With DFT-PBEsol, we obtain for gadolinium dicarbide (C2/c) a mean distance from the Gd site to its 10 nearest neighbours of 2.652 Å.